DFT results

1. As4Se2S3(010) surface (C2/c, no. 15), terminated by S over Se2S2, from the bulk band edges: HSE06 valence band maximum below the vacuum level 5.38 eV
2. CrTa2O6 (P42/mnm), (001) surface, ending in half a plane of CrO2 over TaO2, from the bulk band edges: r2SCAN valence band maximum below the vacuum level 4.42 eV
3. NH4AsO2 (P21/c), (10-2) surface, ending in H over N, from the bulk band edges: r²SCAN+rVV10 valence band maximum below the vacuum level 4.91 eV
4. SnIrS(001) surface (P2_1/c, no. 14), terminated by S over Sn, from the bulk band edges: r2SCAN valence band maximum below the vacuum level 4.64 eV
5. CrTaF6 (I4/mmm), (101) surface, ending in Cr over 2 F, from the bulk band edges: r2SCAN valence band maximum below the vacuum level 4.15 eV
6. Ag2InGaS4 (I-4), (101) surface, ending in Ag over S and Ag, from the bulk band edges: HSE06 valence band maximum below the vacuum level 6.24 eV
7. SnB4S7(100) surface (Pmn2_1, no. 31), terminated by a half layer of SnS over BS2, from the bulk band edges: r2SCAN valence band maximum below the vacuum level 5.54 eV
8. TlIn3S5(010) surface (C2/m, no. 12), terminated by TlIn3S5 over TlIn3S5, from the bulk band edges: HSE06 valence band maximum below the vacuum level 6.66 eV
9. scheelite GdNbO4(101) surface, terminated by GdO over O, from the bulk band edges: HSE06 valence band maximum below the vacuum level 6.49 eV
10. ordered MgSe0.5S0.5(10-17) surface (R-3m, no. 166), terminated by a half layer of Se over Mg, from the bulk band edges: HSE06 valence band maximum below the vacuum level 5.96 eV
11. NiAs-type BaO(10-12) surface, terminated by Ba over 2 O, from the bulk band edges: HSE06 valence band maximum below the vacuum level 3.88 eV; vs observed: BaO (Fm-3m): ionisation energy 5 eV (photoemission threshold)
12. Ba2MgB6O12(01-15) surface (R-3, no. 148), terminated by 2 O over O, from the bulk band edges: HSE06 valence band maximum below the vacuum level 7.68 eV
13. Cs2LiVO4(041) surface (Cmc2_1, no. 36), terminated by Cs over CsO, O and V, from the bulk band edges: HSE06 valence band maximum below the vacuum level 4.97 eV
14. cubic Cs2AgSbCl6(111) surface, terminated by a half layer of Ag over CsCl3, from the bulk band edges: HSE06 valence band maximum below the vacuum level 5.40 eV
15. Cs2SrV4O12(001) surface (P4/mmm, no. 123), terminated by a half layer of Cs2Sr over 4 O, from the bulk band edges: r2SCAN valence band maximum below the vacuum level 6.02 eV
16. CaNb2O4(110) surface (Pbcm, no. 57), terminated by 2 Nb over 4 O and Ca, from the bulk band edges: r2SCAN valence band maximum below the vacuum level 3.67 eV
17. Ca2SiF8 (C2/m), (010) surface, ending in 2 F over Ca2SiF4, from the bulk band edges: HSE06 valence band maximum below the vacuum level 9.85 eV
18. ordered CdTe0.75Se0.25(010) surface (Pmm2, no. 25), terminated by CdTe over CdTe and CdSe, from the bulk band edges: r²SCAN+rVV10 valence band maximum below the vacuum level 5.49 eV
19. ordered MgTe0.5S0.5(101) surface (I-42d, no. 122), terminated by a half layer of Mg over Te, from the bulk band edges: HSE06 valence band maximum below the vacuum level 6.40 eV
20. CaAl12Si4O27(11-22) surface (P-3, no. 147), terminated by O (out of 3 O) over a half layer of O, 2 O (out of 3 O) and O, from the bulk band edges: HSE06 valence band maximum below the vacuum level 8.94 eV
21. RbMgPO4 (Pnma), (001) surface, ending in O over Rb, from the bulk band edges: HSE06 valence band maximum below the vacuum level 6.50 eV
22. GeAs2Se4 (R-3m), (10-17) surface, ending in half a plane of GeAs2Se2 over Se, from the bulk band edges: r²SCAN+rVV10 valence band maximum below the vacuum level 4.99 eV
23. CoSi3P3(100) surface (P2_1, no. 4), terminated by Si over 2 P, Si and Si, from the bulk band edges: r2SCAN valence band maximum below the vacuum level 5.55 eV
24. Ba3Al2S6(010) surface (C2/c, no. 15), terminated by Ba over 2 S, from the bulk band edges: r²SCAN+rVV10 valence band maximum below the vacuum level 4.01 eV